Computed values

a-InGaZnO₄ at a low density of 5.53 g/cm³, Zn atom (bonded to 5 O; 3.37 Å from the defect) at interstitial H (charge -1; as H on metal; nearest metals In at 1.8 Å, In at 2.0 Å, In at 3.3 Å, Zn at 3.4 Å and Ga at 3.4 Å)
functional: DFT (r2SCAN)
remark: such values missed their lab check; a learned potential made the glass; usually not the lowest form at this charge
electric quadrupole interaction constant C_Q(⁶⁷Zn): -10.9 MHz
electric-field-gradient (EFG) asymmetry η: 0.59